DFT results

r2SCAN+rVV10 gives lanthanum and molybdenum co-doped tetragonal-phase Hf₀.₅Zr₀.₅O₂ (P42/nmc), at 12.5% and 6.25% of cation sites, respectively (stress-free, one quasi-random Hf13Zr13La4Mo2O64 cell) (remark: not checked against measurements; the tetragonal cell is distorted, and is tetragonal only on average) an ε∞ (mean) of 4.95.
ωB97M-V/SMD//B3LYP-D4 predicts that F⁻-induced Sc–N bond scission in the ScN model cluster ScCl₂(H₂O)-NHSc(OH)₂(H₂O) in water (3 further explicit waters, etchant at 1 mol/L, a path on which the metal first binds the new group) (remark: this method missed its lab check; the metal has fewer neighbors than in many solids, so may react far more easily than its film; the metal may hold too few waters; ωB97M-V's barriers on metals are below measured ones; forms with a further bridge, which can be much lower, were left out) has an effective activation Gibbs energy at 25 °C (maximum rise above the lowest preceding minimum, reactants included) of 63.3 kJ/mol and a lg(k/s⁻¹) per bond from Eyring theory at 25 °C and c(etchant) = 1 mol/L of 1.7.